DFT results

ωB97M-V/C-PCM//B3LYP-D4 predicts that the aqueous cleavage of the Si-Si bond of SiH-Si at a corner of a ten-atom cage cut from silicon and capped with H, as on a (111) face (a cluster model of silicon) by water (helped by H3PO4) (3 additional explicit H₂O, etchant at 1 mol L⁻¹, associative reaction path) (remark: this method missed its lab check) has a Gibbs energy change ΔG for forming the prereaction complex from the separated reactants at 25 °C of 41.5 kJ mol⁻¹, a Gibbs free energy of the first transition state (Si-O bond formation and H transfer) relative to the separated reactants at 25 °C of 169.6 kJ mol⁻¹, a Gibbs energy change from the separated reactants to the first intermediate (adduct) at 25 °C of 149.6 kJ mol⁻¹, a G_rel of intermediate 2 after bond scission and attachment of a new group to the center (25 °C, reference: separated reactants) of 143.8 kJ mol⁻¹ and a Gibbs free energy of the product complex relative to the separated reactants at 25 °C of -4.7 kJ mol⁻¹. hybrid DFT (HSE06) gives Ni_S in free-standing monolayer 1T-HfS₂ (remark: a hybrid suits the metal reservoir poorly; not checked against measurements) a formation energy, neutral charge state, elemental references fcc Ni and α-S of 4.11 eV. harmonic transition-state theory on RPBE//rev-vdW-DF2 gives (CH₃)₂NNH₂* decomposition to CH₃N(CH₂)NH₂* + H* over Mo(110) in the presence of coadsorbed ethylcyclopentadienyl (EtCp) at 2.3 nm⁻² (1.75 nm² surface supercell) (remark: any barrier to entering the layer is left out; may be too fast, as any rise to the separated fragments isn't counted) a log10 of the reactive sticking probability at 300 °C, assuming no blocking by the layer of -23.9. rev-vdW-DF2 gives the band of the wag of SiH2 bonded to C and Ge (mixed with the rock of CH3 bonded to Si; Si-C stretch of CH3 bonded to Si; one mode per cell) at the reacting site after the step SiH3CH3(g) → SiH2CH3* + H* (at two bonded surface atoms (bare Ge and bare Ge)) on otherwise H-covered Si(110) (1.3 nm² cell) (remark: the product may have lower forms) an ω_harm of 653 cm⁻¹. DFT (r2SCAN) predicts that interstitial C at the Σ5 (310)[001] symmetric tilt grain boundary in fcc Cu (one C atom per 0.20 nm² of boundary, pulled along its normal at 0 K with the lateral lattice held, 40-site bicrystal 3.6 Å across at its narrowest with boundaries 12 Å apart) has a mean lateral stress at maximum σn, tensile stresses positive of 8.8 GPa and a shear stress acting on the interface plane at the normal-stress maximum of 0.0 GPa. hybrid DFT (HSE06) gives interstitial H in amorphous In-Ga-Mg oxide (In:Ga:Mg = 1:1:1) (mean over sites) (remark: a learned potential made the glass; not checked against measurements; leaves out levels buried in the valence band, so may be too shallow; some of its traps are shallow in r2SCAN, and may ionise in a larger cell) a KS defect level (filled) relative to CBM, q = -1, hydroxyl configuration beside two trapped electrons of -1.33 eV. r2SCAN+rVV10 gives a zero-bias junction of FE Hf₀.₅Zr₀.₅O₂(001) (Pca2_1) with Ti-terminated TiN(111) on both sides (8 cation planes thick, ordered alloy, rock-salt TiN strained to fit the film, abrupt single-domain model, polarization counted from cubic fluorite, polarized from bottom to top, with one O vacancy between cation planes 5 and 6 from the bottom, on a site that is threefold in the bulk, one per 79 Å², neutral cell, planes counted from the interface that the polarization points away from) (remark: not checked against measurements; the film became distorted at an interface) a change in band position relative to the Fermi level in cation plane 7 on introducing the defect of 0.01 eV and a change in band position relative to the Fermi level in cation plane 8 on introducing the defect of 0.00 eV. RPBE//rev-vdW-DF2 gives the reaction CoCp2(g) + 4 SiH3Cl(g) → CoSi2(s) + 2 SiCl2(g) + 5 C2H2(g) + 6 H2(g) (remark: this method missed its lab check, putting depositions too far uphill) an electronic energy of reaction of 10.43 eV, a free energy change of the reaction at 200 °C, 1 bar of each gas of 4.39 eV, a free energy change of the reaction at 300 °C, 1 bar of each gas of 3.28 eV and a free energy change of the reaction at 400 °C, 1 bar of each gas of 2.15 eV. r2SCAN+rVV10 gives a polar o-phase (Pca21) Hf₀.₅Zr₀.₅O₂ (111) film with 6 layers of metal ions and vacuum on both sides (polar axis ∥ c, Hf–Zr alternating planes, 1×2 cell, 2(OH⁻ on +P face + H⁺ on −P face), 2 La on Hf and 1 V_O per 91 Å² cell, dopants at the +P surface, in its outermost cation layer) (remark: not checked against measurements; includes a lasting rearrangement of the host; sensitive to the arrangement of H; the k-mesh can miss a band edge) an ionization energy I at the face with positive polarization charge of 6.48 eV, an ionization energy of the negative polar surface of 6.28 eV, an electron affinity χ of the positively poled surface of 2.09 eV, an EA of the negatively polarized surface of 1.88 eV and a calculated band gap (counting any surface states) of 4.40 eV. HSE06-D3(BJ)//r2SCAN+rVV10 predicts that the reaction SiH4(g) + NH2* → NH(SiH3)* + H2(g) (exchange with a surface group; the two bonds swap partners) at a surface Al atom on AlN (101̄0) surface, otherwise clean (H adsorbed on a neighbouring N atom, 1.23 nm² slab cell) (remark: not checked against measurements; other bonds change too) has a barrier height referenced to the adsorbed state of 1.62 eV, a ΔETS with reactants at infinite separation as reference of 0.80 eV and a reverse reaction barrier relative to the adsorbed product state of 2.05 eV. RPBE//r2SCAN+rVV10 gives the reaction HCl(g) → HCl(surface, split or whole) on GaN(10-10), with one NH2 on each top Ga and one H on each top N, after adsorbing 2.0 HCl per nm² (0.99 nm² cell) (remark: not checked against measurements) a coverage-averaged reaction energy, 0 → this coverage of -1.11 eV and an average ΔE of reaction over the coverage range from 1.0 per nm² to the present coverage of -1.21 eV. DFT (r2SCAN) gives an O atom (bonded to 1 Ga and 3 Zn; 3.61 Å from the defect) at interstitial H (charge +1; as a hydroxyl; nearest metals Zn at 2.3 Å, Zn at 2.4 Å, Ga at 2.5 Å, Zn at 2.5 Å and Zn at 2.5 Å) in Ga-Zn-O in the amorphous phase (Ga:Zn at. ratio 1:2) (remark: not checked against measurements; a learned potential made the glass; without the cell's charged background, about 0.2 eV higher per unit of positive charge; with the core hole its sign may differ) an initial-state O 1s core-level binding energy shift relative to the O average in the defect-free film of 0.53 eV and a change in the atom's initial-state O 1s binding energy on introducing the defect of 0.20 eV. r2SCAN+rVV10//rev-vdW-DF2 predicts that the elementary step AlH₃I(ads) + Cu(ads) → AlH₂I(ads) + CuH(ads) on θ-CuAl₂(101) (Al/Cu termination) (remark: this method puts whole depositions too far uphill) has a ΔrE for separately adsorbed species of -0.12 eV. hybrid DFT (HSE06) gives Sn_Zn near the a-Al₂O₃/a-InGaZn₄O₇ interface (distance to interface 2 = 1.4 Å, in a-InGaZn₄O₇, O coordination number 4) (remark: one site in one model; the glass itself may hold the carrier; includes a wider rearrangement of the stack; not converged with the cell's size; this method missed its lab check) a (+2/0) charge transition level above the VBM of amorphous InGaZn₄O₇ of 2.22 eV, an EC − Et (+2/0, a-InGaZn₄O₇) of 0.25 eV, a (+2/0) charge transition level above the VBM of amorphous Al₂O₃ of 2.37 eV and an EC − Et (+2/0, a-Al₂O₃) of 3.07 eV. DFT (r2SCAN) predicts that an O atom (bonded to 2 In and 1 Zn; 3.07 Å from the defect) at interstitial H (charge -1; as H on metal; nearest metals In at 1.9 Å, Zn at 2.0 Å, In at 2.2 Å, In at 3.2 Å and In at 3.2 Å) in In-Zn-O in the amorphous phase (In:Zn at. ratio 1:2) (remark: such values missed their lab check; a learned potential made the glass; usually not the lowest form at this charge; the sign means little, as η is near 1) has a ¹⁷O QCC (C_Q) of -3.99 MHz and an electric field gradient asymmetry parameter of 0.93. HSE06 ΔSCF on r2SCAN geometries gives the Li_{Ga}–S_{O} center in monoclinic Ga₂O₃ (charge +2, on the Ga site with 6 O at 1.94 to 2.07 Å and the O site with 4 Ga at 1.87 to 2.07 Å, atom: S with 2 O at 1.60 Å, 1 Li at 2.30 Å and 1 Ga at 2.41 Å, part of the defect) (remark: such values missed their lab check, which had only other elements) a S 2p core-level shift with respect to S_O in the 0 charge state of 5.31 eV. LAK on r2SCAN geometries predicts that a Zn atom (bonded to 4 O; 3.82 Å from the defect) at interstitial H (charge -1; as a hydroxyl; nearest metals Zn at 2.3 Å, Zn at 2.5 Å, Zn at 2.7 Å, In at 2.7 Å and In at 2.7 Å) in amorphous In-Zn oxide (In:Zn = 1:3) (remark: such values missed their lab check; a learned potential made the glass; it may ionize in a larger cell; metals trap two of the electrons, and in HSE06 such forms are almost never as stable as charge +1) has a nuclear quadrupole coupling constant C_Q of ⁶⁷Zn of 20.2 MHz. r2SCAN+rVV10 predicts that an In atom (in CH3In; bonded to C, and to 4 O of the surface) of the adsorbed product of the step O-H* + O-InMe2* → (O)2InMe* + CH4 (earlier: InMe3 binds at O-H and loses Me as CH4) on hydroxylated rutile SnO2(110), with 4.7 terminal OH and 4.7 bridging OH per nm² (coverage 0.78 per nm²) (remark: the product may have lower forms) has an In–C bond length of 2.14 angstrom, a shortest adsorbate–surface In–O distance of 2.23 angstrom, a maximum In–O bond distance to the substrate of 2.30 angstrom and a perpendicular height above the outermost heavy atom of the adsorbate-free substrate of 0.5 angstrom. RPBE on r2SCAN geometries predicts that Y in solid solution in Zr (No. 194) (remark: the same calculation in r2SCAN missed its lab check on differences between solutes) has an equilibrium activation enthalpy of vacancy-assisted diffusion, with its most stable site as the zero of energy of 2.59 eV. DFT (r2SCAN) gives an H atom (of a hydroxyl; nearest O at 0.984 and 1.78 Å; its O has Zn at 1.99 Å (which has 5 O), In at 2.12 Å (5 O)) at interstitial H (charge -1; as a hydroxyl; nearest metals Zn at 2.4 Å, Ga at 2.6 Å, In at 2.7 Å, In at 2.8 Å and Ga at 3.0 Å) in amorphous In-Ga-Zn-O (In:Ga:Zn = 2:3:1) (remark: such values missed their lab check, which had only other elements; a learned potential made the glass; it may ionize in a larger cell; metals trap two of the electrons, and in HSE06 such forms are almost never as stable as charge +1) a ²H quadrupole coupling constant C_Q of 0.233 MHz and an electric field gradient asymmetry parameter of 0.07. HSE06 on r2SCAN+rVV10 geometries gives polar orthorhombic (Pca21) ZrO₂ with Ga on 6.25% of the cation sites and compensating vacancies on 1.56% of the O sites ((111)-oriented film at -1% epitaxial strain, biaxial, one Zr₃₀Ga₂O₆₃ special quasirandom structure, uniform switching in which polar layers become spacers and vice versa) (remark: not checked against measurements; the polar phase is strongly distorted) a ferroelectric switching barrier of 19.6 meV per formula unit. ωB97X-D3(BJ) predicts that the gas-phase abstraction Ni(EtCp)2 + CH3 → Ni(cyclo[C(CH2CH2)CHCHCHCH])(EtCp) + CH4 has a ΔSr(T = 298 K, P = 1 bar) of -30.8 J/(mol K) and a ZPE contribution to the enthalpy of reaction of 7.8 kJ mol⁻¹. r2SCAN+rVV10 gives one H2O molecule in glassy GeSe (lowest-energy interstitial site of one cell, centre 3.1 Å from the nearest pristine host atom, shortest contact with the host O···Ge 3.01 Å) (remark: not checked against measurements; a learned potential made the glass) an energy of solution from the gas phase (negative if energetically favourable) of -0.67 eV and a zero-point vibrational energy (ZPVE) correction to the solution energy of 0.05 eV. r2SCAN on r2SCAN+rVV10 geometries gives the reaction Si-O + CH3OH → Si-OCH3 + H-O of one molecule with one Si-O bond in amorphous organosilicate dielectric (SiCOH) averaging 0.33 methyl groups per silicon atom (simulated as Si₃₀C₁₀O₅₅H₃₀) (one bond selected for low ETS, r = 1.62 Å, CN(attacked Si) = 4 O, CN(leaving O) = 2 Si, θ(Si–O–Si) = 122°) (remark: barely checked against measurements; the glass is a bond-switching model; probably about 0.2 eV too low, to judge by coupled cluster on molecules; a higher saddle may lie on the way) a ΔE‡ (relative to the separated gas molecule and glass) of 0.75 eV and an energy barrier relative to the most stable pre-reaction complex at the bond of 1.08 eV.